{"formula": "SiHMe3 adsorbed on a free monolayer of WS2", "case": "coverage 0.72 per nm², intact", "xc": "r²SCAN+rVV10", "shortest nonbonded distance from H of the adsorbed species to S of the substrate surface [Å]": 3.00}